First-principles data

Compound  Symmetry  Case  Theory  Remark  Result
VB2  P6/mmm  on the lattice of TaB2  DFT (PBE)  -  electronic density of states near the Fermi level (within about 0.2 eV) 0.628 states/eV per atom; average band velocity magnitude at E_F 3.657 10⁵ m/s
L21 ZrNi2Al  -  -  SCAN  -  electronic density of states near the Fermi level (within about 0.2 eV) 0.745 states/eV per atom; average band velocity magnitude at E_F 3.664 10⁵ m/s
PdTi  P4/mmm, tetragonal  at the lattice parameters of PdCd  DFT (LDA)  -  electronic density of states near the Fermi level (within about 0.2 eV) 1.540 states/eV per atom; average band velocity magnitude at E_F 3.237 10⁵ m/s
Ir2N  Fm-3m  -  DFT (r2SCAN)  -  electronic density of states near the Fermi level (within about 0.2 eV) 0.613 states/eV per atom; average band velocity magnitude at E_F 5.664 10⁵ m/s; ħω_p (directional average) 6.937 eV; (ρλ)_avg over directions 6.955 10⁻¹⁶ Ω m²
fluorite-type PtSn2  -  -  DFT (r2SCAN)  -  electronic density of states near the Fermi level (within about 0.2 eV) 0.316 states/eV per atom; average band velocity magnitude at E_F 9.351 10⁵ m/s; ħω_p (directional average) 5.879 eV; (ρλ)_avg over directions 14.74 10⁻¹⁶ Ω m²
TiSe2  I41/amd  -  DFT (r2SCAN)  doubtful  electronic density of states near the Fermi level (within about 0.2 eV) 0.222 states/eV per atom
TaWC  P3m1  -  DFT (PBEsol)  -  electronic density of states near the Fermi level (within about 0.2 eV) 0.325 states/eV per atom; average band velocity magnitude at E_F 6.763 10⁵ m/s; Hill shear modulus 174.7 GPa; E_Hill 439.3 GPa; elastic stiffness c11 544.8 GPa; elastic stiffness c12 147.7 GPa
NiCuAl  P3m1  -  RPBE  -  electronic density of states near the Fermi level (within about 0.2 eV) 0.546 states/eV per atom; average band velocity magnitude at E_F 4.816 10⁵ m/s; ħω_p (directional average) 5.912 eV; ħω_p,ab 5.368 eV; intraband plasma energy for polarisation parallel to the c axis 6.872 eV; (ρλ)_avg over directions 8.623 10⁻¹⁶ Ω m²
CuAl3  I4/mmm  on the lattice of TiAl3  DFT (PBE)  -  electronic density of states near the Fermi level (within about 0.2 eV) 0.391 states/eV per atom; average band velocity magnitude at E_F 11.41 10⁵ m/s
indium(II) telluride (InTe)  Fm-3m, cubic  -  DFT (PBEsol)  -  electronic density of states near the Fermi level (within about 0.2 eV) 0.452 states/eV per atom; average band velocity magnitude at E_F 10.26 10⁵ m/s; ħω_p (directional average) 6.881 eV; (ρλ)_avg over directions 11.65 10⁻¹⁶ Ω m²
ZnPt  P-6m2, hexagonal  -  BLYP  -  electronic density of states near the Fermi level (within about 0.2 eV) 0.441 states/eV per atom; average band velocity magnitude at E_F 7.719 10⁵ m/s; ħω_p (directional average) 7.000 eV; ħω_p,ab 6.324 eV; intraband plasma energy for polarisation parallel to the c axis 8.187 eV; (ρλ)_avg over directions 8.911 10⁻¹⁶ Ω m²
TaZr2C2N  P3m1, trigonal  -  DFT (r2SCAN)  -  electronic density of states near the Fermi level (within about 0.2 eV) 0.277 states/eV per atom; Hill shear modulus 178.9 GPa; E_Hill 438.0 GPa; elastic stiffness c11 496.2 GPa; elastic stiffness c12 138.6 GPa; elastic stiffness c13 159.1 GPa